Computed values

| formula | symmetry | functional | average Fe-site bond length (9 nearest neighbors) [Å] |
|---|---|---|---|
| InFeY | #12 | r2SCAN | 2.759 |